Computed values

gaseous Zn(MeCp)⁺, singlet, cation of: (methylcyclopentadienyl)zinc by B2GP-PLYP-D3(BJ)//ωB97X-D3(BJ) -> Eel(S = 1) − Eel(S = 0) 0.32 eV
one boron atom on defect-free free-standing hexagonal bilayer SiO2 by r2SCAN+rVV10 (remark: barely checked against measurements) -> energy released on binding the free atom at its most stable site 0.42 eV
isolated system of one neutral phosphorus atom and one neutral cobalt atom, lowest potential curve found, separated-atom asymptote set to zero by scalar-relativistic MP2 (remark: not checked against measurements) -> potential energy of interaction with the atoms 1.1 Å apart 29.83 eV, potential energy of interaction with the atoms 2 Å apart -1.922 eV
amorphous InGaZnO_x (In/Ga/Zn molar ratio 4/2/3), O atom (bonded to 1 In, 1 Ga and 2 Zn; 3.10 Å from the defect) at interstitial H (charge -1; as a hydroxyl; nearest metals Zn at 2.4 Å, Zn at 2.6 Å, Ga at 2.7 Å, In at 2.8 Å and In at 2.8 Å) by LAK on r2SCAN geometries (remark: such values missed their lab check; a learned potential made the glass; metals trap two of the electrons, and in HSE06 such forms are almost never as stable as charge +1) -> ¹⁷O quadrupolar coupling constant C_Q 2.22 MHz
non-polar orthorhombic (Pbcn) HfO2 with Al on 12.5% of the cation sites and compensating vacancies on 3.12% of the O sites, with the dopants filling adjacent cation planes in turn, normal to the polar phase's a axis, stress-free, Hf28Al4O62 cell by r2SCAN+rVV10 -> cell volume normalised by the number of cation sites 35.15 Å³
the gas-phase dissociative electron attachment e⁻ + ZnCl(OSiH3) → Zn(OSiH3)⁻ + Cl by B2GP-PLYP-D3(BJ)//ωB97X-D3(BJ) (remark: not checked against measurements) -> 0 K thermochemical limit for the reaction 2.35 eV
loss of O⁻ from MoO2(OH)2 on gas-phase electron attachment to leave neutral MoO(OH)2 by B2GP-PLYP-D3(BJ)//ωB97X-D3(BJ) (remark: not checked against measurements; a ground state's spin is unsure) -> 0 K thermochemical limit for the reaction 5.44 eV
short-circuited Pt(001)/BaTiO3(001)/Pt(001) capacitor with a tetragonal P4mm film, 9 cation planes thick, ending in TiO2, fcc Pt strained to fit the film, abrupt single-domain model, polarity named as it started by HSE06 band edges on the r2SCAN+rVV10 line-up (remark: this method missed its lab check; the film is so thin that its interfaces distort its middle; the film lost most of its polarization as it relaxed; carriers spilled into the film in r2SCAN+rVV10, so barriers and fields reflect a pinned band edge, not the interface) -> electron Schottky barrier height with polarization pointing away from the interface 0.39 eV, electron SBH at the interface on the head side of the polarization vector 0.34 eV, hole Schottky barrier height with polarization pointing away from the interface 2.89 eV, φBp at the interface where P points from the film into the electrode 2.95 eV
the reaction Ru(dmpd)* + O* → Ru* + CH3C(CH2)CHC(CH3)CH2O* on Ru(10-11), dmpd: 2,4-dimethylpentadienyl by rev-vdW-DF2 (remark: this method missed its lab check; the saddle is only one stage's, and another may be higher; a much lower path may exist; DFT didn't follow the whole path) -> activation barrier with respect to the separately adsorbed reactants 3.14 eV
sinoite (Si2ON2), point defect Zn_i by DD-RSH-CAM (remark: a lower state may be missing; the host's gap may be too wide; this method missed its lab check) -> (2+/1+) CTL above the VBM 3.95 eV, (2+/1+) CTL below the CBM 4.16 eV, (1+/0) CTL above the VBM 4.59 eV, (1+/0) CTL below the CBM 3.52 eV, (0/2-) CTL above the VBM 7.07 eV, (0/2-) CTL below the CBM 1.03 eV
SF4 on hydroxylated monoclinic HfO2(-111) with 2.3 terminal and 2.3 bridging OH per nm², coverage 0.76 per nm², reacted: split into SF3 (on O) and F (on Hf), 1 S-F bond opened by r2SCAN+rVV10 (remark: not checked against measurements; other products may be lower) -> energy of reactive adsorption from the gas phase, negative for exothermic adsorption -1.66 eV
ZnO, point defect As_O, charge +1, spin 1, about C1 symmetry, nucleus: As with 4 Zn at 2.35 to 2.47 Å, part of the defect and with the most spin by HSE06 (remark: the isotropic part lacks core polarization; in a test radical the isotropic part was over 25% off the all-electron value) -> principal HFCC A(⁷⁵As), smallest in magnitude 19.5 MHz, ⁷⁵As principal hyperfine coupling constant of intermediate magnitude 22.1 MHz, largest-magnitude principal value of the ⁷⁵As hyperfine tensor -313 MHz
clean W(110), reaction Mo(C6H6)2 → C12H11Mo* + H* (by C-H scission) at a full inhibitor layer of acetylacetone (enol) (bound by Hacac → C5H7O2* + ½ H2; 2.7 per nm²), surface cell area 1.48 nm², p = 10 Pa by transition-state theory on rev-vdW-DF2//r2SCAN+rVV10 (remark: not checked against measurements; a structure isn't fully relaxed; assumes that the H is carried off; from a constrained structure, not a true saddle; the top may be a constrained point on the way into the layer; with estimated vibrations) -> log10 of the site-normalized net reaction rate in s⁻¹ at 150 °C, with competing channels neglected -32.3, log10 of the site-normalized net reaction rate in s⁻¹ at 250 °C, with competing channels neglected -26.4, log10 of the site-normalized net reaction rate in s⁻¹ at 350 °C, with competing channels neglected -22.4
RhSi [Pnma], r2SCAN structure, axes b < a < c by r2SCAN + SOC -> ρ₀λ product along a (constant mean free path approximation) 109 ×10⁻¹⁶ Ω m², product of bulk resistivity and electron mean free path for current along b, with constant mean free path 16.4 ×10⁻¹⁶ Ω m², product of bulk resistivity and electron mean free path for current along c, with constant mean free path 31.6 ×10⁻¹⁶ Ω m², ρλ product (constant mean free path, from the direction-averaged conductivity) 29.4 ×10⁻¹⁶ Ω m²
gaseous SbFBr⁺, singlet, cation of: bromofluoroantimony by ωB97X-D3(BJ) -> Hirshfeld atomic charge of Sb 1.01 e, Hirshfeld atomic charge of F -0.16 e, Hirshfeld atomic charge of Br 0.15 e
fluorite-type NiSi2, point defect Au_Ni by PBEsol (remark: not checked against measurements) -> formation energy relative to the unstrained crystal at -1.5% hydrostatic volume strain 222 meV, formation energy relative to the unstrained crystal at +1.5% hydrostatic volume strain -213 meV, formation energy shift under -2% in-plane biaxial strain on (001) 154 meV, formation energy shift under +2% in-plane biaxial strain on (001) -191 meV, ΔEf at -1% strain under uniaxial stress along [100] 22 meV, ΔEf at +1% strain under uniaxial stress along [100] -26 meV